Calculated properties

Within r2SCAN, titanium at the symmetric [-111] tilt boundary Σ13 (431) of bcc molybdenum (occupying Mo lattice sites, 0.99 solutes per nm²) (remark: the solute's site lies off the boundary plane) is found to have a nearest-neighbor Ti-Mo distance (shortest) of 2.72 Å, a Bader-analysis charge state of the titanium solute (negative = electrons gained) of 1.24 e and a grain boundary expansion relative to the clean boundary, measured along the boundary normal of 0.00 Å.